Computed values

The point defect Sb_La in cubic La2O3 (at the 8a Wyckoff position with 6 O nearest neighbours, average distance 2.45 Å) was studied in HSE06, where its distance from the Sb atom to its nearest neighbour, O (charge +2) equals 2.05 Å, its displacement of the Sb atom from the lattice site (charge +2) equals 0.00 Å, its distance from the Sb atom to its nearest neighbour, O (charge 0) equals 2.02 Å, its displacement of the Sb atom from the lattice site (charge 0) equals 0.38 Å, its distance from the Sb atom to its nearest neighbour, O (charge -2) equals 2.28 Å and its displacement of the Sb atom from the lattice site (charge -2) equals 0.93 Å.